{"compound": "InGaNAs", "space_group": "No. 156", "system": "Pb(In), substitution level 1/9", "method": "PBEsol", "density of states within about 0.4 eV of the Fermi energy [states/eV per atom]": 0.158}